Formula; System; Theory; Remark; Result
F on O's site in amorphous InGaZnO4 of low density (4.75 g/cm³); -; DFT-r2SCAN; "a learned potential made the glass; not checked against measurements; some of its traps are shallow in r2SCAN, and may ionise in a larger cell"; standard deviation over sites of the Fermi level at which charge states +1 and -1 have equal formation energy 0.25 eV
cyclo[C(CH2)CCCCHCH]_ad + O_ad → cyclo[C(CH)CCCCHCH]_ad + OH_ad on the (10-15) surface of Ru; -; r2SCAN+rVV10//rev-vdW-DF2; the same calculation in rev-vdW-DF2 missed its lab check; transition-state energy relative to the separately adsorbed reactants 1.61 eV
α-cristobalite SiO2(101) with 4.9 single silanols per nm²; "band of the Si-O stretch of OH bonded to Si (mixed with the bend of OH bonded to Si; motion of the slab's own bonds; 4 modes per cell) at the reacting site before the step O-H* + HfCp(NMe2)3 → O-Hf(C5H5)(NMe2)2* + HNMe2, 1.6 nm² cell"; r2SCAN+rVV10; such values missed their lab check in r2SCAN+rVV10; "ν̃_harm of the band's lowest-wavenumber component 890 cm⁻¹; harmonic wave number of the uppermost mode in the band 923 cm⁻¹; harmonic IR band position for out-of-plane polarization 920 cm⁻¹; band position (harmonic, electric vector parallel to the surface) 905 cm⁻¹"
N2 on fluorinated monoclinic HfO2(001) with F_br at 7.6 nm⁻²; coverage 0.95 per nm², intact; ωB97M-V//r2SCAN+rVV10; "not checked against measurements; one of several forms of this termination; the surface is metastable, as it has a lower form"; adsorption energy, defined as E(adsorbate/surface) − E(surface) − E(free adsorbate) -0.39 eV